First-principles data

According to DFT (LDA), a (110) slab of TaOsSb [F-43m, cubic] (10.9-Å-thick slab) (remark: doubtful: it includes the strain energy of another functional's geometry) has a surface energy γ of 2.38 J/m2.

At the DFT-r2SCAN level, a (11-20) slab of K4CdBi2 [R-3m, rhombohedral] (15.2-Å-thick slab) shows a surface energy γ of 0.26 J/m2.

At the DFT-HSE06 level, a (110) slab of CoNi4 [I4/m, tetragonal] (7.8-Å-thick slab) (remark: doubtful: it includes the strain energy of another functional's geometry) shows a surface energy γ of 2.06 J/m2.

According to DFT (LDA), a (100) slab of Pb4STe3 [C2/m, monoclinic] (21.8-Å-thick slab) has a surface energy γ of 0.54 J/m2.

According to DFT-HSE06, the Sn_In defect (site 1 of 2) in Na3InP2 [P2_1/c, monoclinic] (site fraction 1/8) (remark: doubtful: it includes the strain energy of another functional's geometry) has an energy of substitution of 1.17 eV.

At the DFT-HSE06 level, the neutral v_Ti defect in Ti2InGa [P4/mmm, tetragonal] (32-site supercell) shows a density of states within about 0.4 eV of the Fermi energy of 0.494 states/eV per atom.

According to DFT-r2SCAN, a neutral Se vacancy (site 4 of 4) in a sheet of WV3Se8 (36-atom cell) (remark: doubtful) has an electron work function of 5.32 eV.

According to rVV10, a sheet of CrI3 [R-3] (1 layer) has a cleavage energy Ecl of 0.29 J/m2.

At the DFT-HSE06 level, LaYNi4Ga2 [P-6m2, hexagonal] shows a density of states within about 0.4 eV of the Fermi energy of 0.480 states/eV per atom.

At the PET-OMat-S+D3(BJ) (machine-learned potential) level, the (010) surface of Hg2Zn3S2Te3 [Imm2] (6.4 Å film) shows a surface energy γ of 0.41 J/m2.

According to DFT (LDA), a slab cut parallel to the (001) plane of MnSi2 (~15 Å thick) has a density of states within about 0.2 eV of the Fermi energy of 0.633 states/eV per atom, a spin polarization near EF of 18.35 % and a max. atomic spin moment ms of 0.835 μ_B.

At the r2SCAN+D3(BJ)-ATM level, Fr2MoOCl5 [I4mm, tetragonal] shows a net spin moment of 0.11 μB per atom.

According to HLE17, the neutral Zr_Rh defect in MgZrRuRh [P4mm, tetragonal] (32-site supercell) has a density of states within about 0.4 eV of the Fermi energy of 0.471 states/eV per atom.

According to DFT-PBEsol, a (100) slab of Rb2PtAs2 [Cmcm, orthorhombic] (6.6-Å-thick slab) has an electron affinity (EA) of 1.19 eV.

According to SevenNet-l3i5+D3(BJ) (machine-learned potential), a neutral S vacancy (site 1 of 4) in W2Mo3S4Se6 [Cm] (30-atom cell, from the pure elements) has a formation energy of 2.98 eV.

At the DFT-r2SCAN level, a (100) slab of MgPt5Pd2 [I4/mmm, tetragonal] (5.8-Å-thick slab) shows an average nearest-neighbor distance of 2.714 Å, a distance between the top and bottom atomic planes of the slab of 4.096 Å and a shortest interatomic distance of 2.669 Å.

According to PBEsol+D3(BJ), P substituting for C (5-fold site) in Mg2C3 [C2/m] (1 in 24) has a calculated largest energy gap near the Fermi level of 0.634 eV and a calculated electronic gap between occupied and empty levels of 0.000 eV.

At the SevenNet-l3i5 (machine-learned potential) level, Ca3Mg4 [I4/mmm] shows a minimum optical phonon frequency ω_min at the Γ point (imaginary modes negative) of 61.16 cm-1.

According to DFT-PBEsol, a (100) slab of YPd2Ge2 [I4/mmm, tetragonal] (6.3-Å-thick slab) has an electron work function of 4.27 eV.

According to DFT-r2SCAN, Au4Al3 [I4/mmm] has a density of states within about 0.2 eV of the Fermi energy of 0.124 states/eV per atom.

At the SOGGA level, the Bi_Ge defect (site 3 of 3) in Sr2PtCu3Ge4 [C222, orthorhombic] (site fraction 1/12) (remark: doubtful: it includes the strain energy of another functional's geometry) shows an energy of substitution of 0.42 eV.

At the DFT-HSE06 level, a (10-11) slab of LiSnAs [R-3m, rhombohedral] (3.6-Å-thick slab) (remark: doubtful: it includes the strain energy of another functional's geometry) shows a surface energy γ of 0.45 J/m2.

At the r2SCAN+SOC level, a (110) slab of MoRh [P4/mmm, tetragonal] (9.6-Å-thick slab) shows a surface energy γ of 3.08 J/m2.

At the DFT-r2SCAN level, TaTi2Ni3Al18 [C2] shows a density of states within about 0.4 eV of the Fermi energy of 0.367 states/eV per atom and a TiNiAl6–TaNiAl6 mixing energy (C2 endmembers as reference) of 0.723 meV/atom.